{"compound": "C_O point defect close to the interface of amorphous HfO2 on amorphous InGaZn4O7", "system": "in the amorphous HfO2, 0.2 Å away from interface 1", "method": "TASK", "remark": "one site in one model; shallow levels aren't counted; includes a wider rearrangement of the stack; its depth differs with its charge", "stable charge state q at E_F = E_V (amorphous InGaZn4O7) [e]": 6, "q(E_F = E_CBM), a-InGaZn4O7 [e]": 0.00}